Formula & Method & Remark & Result \\
\hline
junction between LaGaO$_{3}$ and NaNbO$_{3}$, coherently strained to (001)-oriented LaGaO$_{3}$ & a dielectric-dependent hybrid with spin–orbit coupling & this method failed a lab check: barrier for electrons & electron barrier from the first layer into the second -2.322 eV \\
MoRh$_{3}$ on top of GaN (10$\bar{1}$0) & r2SCAN meta-GGA & - & interface energy 2.24 J/m² \\
PtSe$_{2}$ (0001) grown on β-W (111) & r2SCAN+rVV10 & - & work of separation 2.66 J/m²; shortest distance across 2.54 Å; contact potential 0.50 eV \\
monolayer HfSeS stacked on monolayer Mo$_{0.75}$W$_{0.25}$Te$_{2}$ & r2SCAN+rVV10 with HSE06 band edges & this method failed a lab check: barrier for holes & hole barrier from the lower sheet into the upper 1.063 eV \\